First-principles data

## SnCdAsP (space group I2$_1$2$_1$2$_1$, no. 24), interstitial H atom (H$_\text{i}$)
hybrid DFT (HSE06) results
(0/+) thermodynamic transition level above the valence band edge: 0.75 eV
(0/+) thermodynamic transition level below the conduction band edge: 0.00 eV

## wurtzite AlN (space group P6$_3$mc, no. 186), vacancy–B defect pair (V$_\text{Al}$–B$_\text{Al}$)
hybrid DFT (HSE06) results
remark: B_Al–v_Al(+3) can rearrange into a lower defect; the host may rearrange around B_Al–v_Al(+3); B_Al–v_Al can rearrange into a lower defect
(+/3+) thermodynamic transition level above the valence band edge: 0.24 eV
(+/3+) thermodynamic transition level below the conduction band edge: 5.36 eV

## stannite HgCu$_2$GeS$_4$, Ge vacancy (V$_\text{Ge}$)
r²SCAN with HSE06 band edges results
remark: further charges may be stable
(0/2+) thermodynamic transition level above the valence band edge: 0.32 eV
(0/2+) thermodynamic transition level below the conduction band edge: 0.77 eV
(2−/0) thermodynamic transition level above the valence band edge: 0.65 eV
(2−/0) thermodynamic transition level below the conduction band edge: 0.43 eV

## 4H-SiC, N–Ti defect pair (N$_\text{i}$–Ti$_\text{Si}$)
hybrid DFT (HSE06) results
remark: Ti_Si–N_i can rearrange into a lower defect
(+/2+) thermodynamic transition level above the valence band edge: 0.38 eV
(+/2+) thermodynamic transition level below the conduction band edge: 2.76 eV
(0/+) thermodynamic transition level above the valence band edge: 0.59 eV
(0/+) thermodynamic transition level below the conduction band edge: 2.55 eV
(−/0) thermodynamic transition level above the valence band edge: 1.42 eV
(−/0) thermodynamic transition level below the conduction band edge: 1.72 eV

## Cu2MgSiS4 (space group I-42m), Si on Mg's site
r²SCAN with HSE06 band edges results
(+/2+) thermodynamic transition level above the valence band edge: 0.97 eV
(+/2+) thermodynamic transition level below the conduction band edge: 2.01 eV
(0/+) thermodynamic transition level above the valence band edge: 1.16 eV
(0/+) thermodynamic transition level below the conduction band edge: 1.81 eV
(−/0) thermodynamic transition level above the valence band edge: 2.34 eV
(−/0) thermodynamic transition level below the conduction band edge: 0.64 eV

## double perovskite WCa$_3$O$_6$, Nb replacing W (Nb$_\text{W}$)
DD-RSH-CAM results
remark: further charges may be stable
(−/+) thermodynamic transition level above the valence band edge: 2.20 eV
(−/+) thermodynamic transition level below the conduction band edge: 3.98 eV

## beta-Ga$_2$O$_3$ (space group C2/m, no. 12), Si–Fe defect pair (Si$_\text{Ga}$–Fe$_\text{Ga}$)
PBE0 results
(+/2+) thermodynamic transition level above the valence band edge: 0.77 eV
(0/+) thermodynamic transition level above the valence band edge: 3.74 eV

## CaGaO(BO3) (space group Ccc2), Mg on Ga's site
r²SCAN with HSE06 band edges results
remark: further charges may be stable
(−/0) thermodynamic transition level above the valence band edge: 2.19 eV
(−/0) thermodynamic transition level below the conduction band edge: 3.67 eV